An N atom (in C2H11AlHfN3; bonded to 2 H and Hf; accepting an H bond from N) of the adsorbed product of the step Hf-N-H* + AlMe3 → Hf-N-AlMe2* + CH4 (earlier: HfCl4 binds at N-H and loses Cl as HCl, then NH3 replaces the grafted group's Cl with NH2, releasing HCl (three times)) on β-Si3N4(0001) (6.0 NH2/nm², 6.0 NH/nm²) (coverage 0.67 per nm²) was studied in HSE06 ΔSCF on r2SCAN+rVV10 geometries (remark: its lab check passed, but had no case like this; the product may have lower forms), where its core-level N 1s binding energy (from the vacuum level of the adsorbate-free surface, calibrated to one measured line) equals 400.71 eV and its core-level N 1s binding-energy shift (relative to the substrate's own line) equals 0.28 eV. An N atom (in C16H42N4Zr; bonded to H, 2 C and Zr; donating an H bond to O) of reacted Zr(NEt2)4 (turned into C16H42N4Zr (with H2 from the slab, on O)) on silanol-terminated SiO2 (α-cristobalite, (101) face) with 4.9 single ≡Si–OH sites per nm² (coverage 0.61 per nm²) was studied in HSE06 ΔSCF on r2SCAN+rVV10 geometries (remark: its lab check passed, but had no case like this; other products may be lower), where its core-level N 1s binding energy (from the vacuum level of the adsorbate-free surface, calibrated to one measured line) equals 405.20 eV.